DFT results

oxygen vacancy containing a single hydrogen atom, low-density amorphous InGaZnO4, 5.53 g/cc, site-averaged by hybrid DFT (HSE06) (remark: a learned potential made the glass; not checked against measurements; leaves out levels buried in the valence band, so may be too shallow; some of its traps are shallow in r2SCAN, and may ionise in a larger cell) -> position of the filled Kohn-Sham defect state relative to the CBM, q = -1 -1.05 eV